Simulation summary

[r²SCAN+rVV10] hydroxylated bixbyite In2O3(111), with 3.4 bridging OH per nm², reaction O-H* + SiH2Cl2 → O-SiH2Cl* + HCl (first ligand exchange), 1.78 nm² cell (remark: the saddle covers only part of the step): TS bond length of the new H-Cl bond = 2.25 angstrom, TS bond length of the new Si-O bond = 1.71 angstrom, TS bond length of the scissile O-H bond = 0.98 angstrom, TS bond length of the scissile Si-Cl bond = 2.59 angstrom